We ran LDA on C substituting for O (site 1 of 4) in CaAl4O7 [C2/c] (1 in 28) (remark: doubtful: it includes the strain energy of another functional's geometry) and found that its substitution energy is 9.7 eV.
We ran BLYP on Mg-site Pb in ilmenite-type MgGeO$_3$ (1 of 8 replaced) (remark: doubtful: it includes the strain energy of another functional's geometry) and found that its substitution energy is 5.8 eV.
When P-site Te (site 4 of 6) in Ga$_7$P$_6$As [No. 8] (1 of 12 replaced) is calculated with GGA-PBEsol (remark: doubtful: it relaxed to a cell whose proportions differ from the given one's by over 8%), the substitution energy is 1.4 eV.
When Ti-site Zr (5-fold site) in Ti$_2$Ge [No. 129] (1 of 16 replaced) is calculated with MACE-MPA-0 (machine-learned potential), the substitution energy is -0.2 eV.
We ran AM05 on Cu-site Ag in Cu$_3$Ge [No. 194] (1 of 18 replaced) (remark: doubtful: it includes the strain energy of another functional's geometry) and found that its substitution energy is 0.6 eV.
When Al-site Zr in Co$_2$AlSi$_2$ [No. 164] (1 of 9 replaced) is calculated with GGA-PBEsol, the substitution energy is 1.0 eV.
We ran GGA-PBEsol on Ni-site Cu in ScRh$_2$Ni [No. 123] (1 of 8 replaced) and found that its substitution energy is 0.1 eV.
When Ru-site Cu in Ru$_3$Ir [No. 194] (1 of 18 replaced) is calculated with GAM (remark: doubtful: it includes the strain energy of another functional's geometry), the substitution energy is 1.0 eV.
When Sb substituting for Ti in a sheet of HfZrTi2S8 (1 in 6) is calculated with HSE (remark: doubtful: it includes the strain energy of another functional's geometry), the substitution energy is 4.3 eV.
When Al-site Co in Mg$_3$GaAlN$_4$ [No. 9] (1 of 4 replaced) is calculated with r2SCAN+rVV10, the substitution energy is 4.0 eV.
We ran GGA-PBEsol on Ni-site Ag in L12 Ni$_3$Sn [No. 221] (1 of 24 replaced) and found that its substitution energy is 0.8 eV.
When Sb-site P in ordered AlAs$_{0.75}$Sb$_{0.25}$ [No. 38] (1 of 4 replaced) is calculated with MACE-MPA-0 (machine-learned potential), the substitution energy is -1.0 eV.